Simulation summary

reactant complex of the gas-phase abstraction Cu(iPr-amd) + H → Cu(CH3CH(CH2)NC(CH3)NCH(CH3)CH3) + H2, doublet; iPr-amd: N,N'-diisopropylacetamidinate by ωB97M-V//ωB97X-D3(BJ) (remark: not checked against measurements) -> enthalpy at 298 K relative to the separated reactants -183.1 kJ/mol
reactant complex of the gas-phase abstraction Ru(PhEt)(chd) + OH → Ru(cyclo[C(CH2CH2)CHCHCHCHCH])(chd) + H2O, doublet; PhEt: ethylbenzene, chd: 1,3-cyclohexadiene by PW6B95-D3(BJ)//ωB97X-D3(BJ) (remark: not checked against measurements) -> enthalpy at 298 K relative to the separated reactants -127.7 kJ/mol